[MS0] stannite CdCu2GeSe4 (I-42m, No. 121), As replacing Ge, on 1 of 5 sublattice sites: net spin magnetic moment per cell = 0.926 μB, highest spin moment of any atom = 0.099 μB
[LDA] scheelite-type VScO4, W replacing vanadium, on 1 of 8 sublattice sites: net spin magnetic moment per cell = 0.955 μB, highest spin moment of any atom = 0.563 μB
[r2SCAN+rVV10] FrRb3Te2 (P-4m2), P substituting for Te, 1 in 8: net spin magnetic moment per cell = 1 μB, highest spin moment of any atom = 0.779 μB
[r2SCAN+D3(BJ)] H6AlO4Br (C2/c, No. 15), Te replacing Br, on 1 of 4 sublattice sites: net spin magnetic moment per cell = 1 μB, highest spin moment of any atom = 0.392 μB
[LDA] Ga3In5Te4Se4 (Pm, No. 6), Br replacing Te (site 4 of 4), on 1 of 8 sublattice sites (remark: doubtful): net spin magnetic moment per cell = 0.282 μB, highest spin moment of any atom = 0.026 μB
[LDA] Cd2HgS3 (P1), Cu substituting for Cd (site 2 of 3), 1 in 12 (remark: doubtful): net spin magnetic moment per cell = 0.407 μB, highest spin moment of any atom = 0.126 μB
[PBEsol+SOC] cubic WO3, Ni replacing W, on 1 of 8 sublattice sites (remark: doubtful: the moment doesn't fit the electron count, so bands are partly filled on this k-mesh): net spin magnetic moment per cell = 1.333 μB, highest spin moment of any atom = 0.316 μB, maximum magnitude of the site-projected orbital moment = 0.034 μB
[PBEsol] CeH2P2O6, Ta substituting for Ce in a sheet, 1 in 4: net spin magnetic moment per cell = 1 μB, highest spin moment of any atom = 0.326 μB